Calculated properties

| Formula | Case | Functional | Remark | Molecular layer thickness, taken as the vertical distance from the uncoated surface's top atom to the layer's top atom, H not counted [angstrom] |
|---|---|---|---|---|
| bare AlN(10-10) | ordered monolayer of the thiol C2H6S (R-SH → RS* + H*, R = ethyl, H* on a surface anion), 4.32 molecules per nm², 2 per cell | rev-vdW-DF2 | this kind of calculation missed its lab check | 3.9 |